Simulation summary

Calculations on Ta at the Σ9 (114)[1-10] symmetric tilt grain boundary in bcc W (one solute atom per 0.85 nm²) with DFT (r2SCAN) (remark: this method missed its lab check) yield a ΔE_seg for the most stable segregation site, bulk W substitutional reference (negative = attractive) of -0.67 eV.